LiCrSe2(11-20) [No. 166], slab thickness = 7.3 Å / r²SCAN+rVV10 / surface energy γ 0.99 J/m^2
YPtAuIn [No. 216], neutral Y(Pt) center, cell size N_atoms = 32 / DFT-r2SCAN / avg. 1NN radial relaxation around the defect (+ outward, − inward) 0.203 Å / maximum change in position of a host atom 0.260 Å
TiZnGa [No. 194] / PET-MAD-S 1.6 (machine-learned potential) / K_0 101 GPa
Pt2Fe3Si2 [No. 12] / SevenNet-0 (machine-learned potential) / Debye temperature derived from elastic moduli 273.0 K
V2Se3(010) [No. 11], slab thickness = 8.2 Å / DFT-r2SCAN / N(E) within ~0.2 eV of E_F 0.681 states/eV per atom
Nb2CSi [P63/mmc], (11-20) surface, 8.0 Å film / vdW-DF2 / N(E) within ~0.2 eV of E_F 0.515 states/eV per atom
CsMg4P2As [P4/mmm], Si substituting for As, 1 in 4 / DFT-PBEsol / energy of substitution 2.18 eV
HfPt3Pd4(010) [No. 71], slab thickness = 6.0 Å / DFT-HSE06 / calculated bandgap energy 0.00 eV
TiCu2Al [No. 225], Nb(Cu) center, 1-in-16 replacement / DFT-PBEsol / N(E) within ~0.4 eV of E_F 0.502 states/eV per atom
La3YSb4 [Cmmm] / DFT (LDA) / N(E) within ~0.4 eV of E_F 0.185 states/eV per atom
FeCo4 [P-3m1] / EAM (force field) (remark: without LO-TO splitting) / highest phonon wavenumber at q = 0 (without LO–TO splitting) 315 1/cm
In2Al5P3As4 [No. 160], Sn(P) center (next to 4 Al), 1-in-9 replacement / DFT-PBEsol (remark: doubtful: it relaxed to a cell whose proportions differ from the given one's by over 8%) / total magnetic moment per cell 1 μB / max. atomic spin moment m_s 0.138 μB
Ti2Ag(101) [No. 139], slab thickness = 11.3 Å / DFT-PBEsol / surface energy γ 2.07 J/m^2
MgCr6P4 [No. 187], neutral Mg(Cr) center (11-fold site), 33-atom supercell, elemental reference states / DFT-r2SCAN (remark: doubtful: it relaxed to a cell whose proportions differ from the given one's by over 8%) / energy of formation 0.33 eV
NiAs-type cobalt monoantimonide(11-20) [No. 194], slab thickness = 9.6 Å / r²SCAN+rVV10 / N(E) within ~0.4 eV of E_F 1.005 states/eV per atom
CsRb2Ag3As2 [No. 166] / WC / CBM effective mass 0.27 mₑ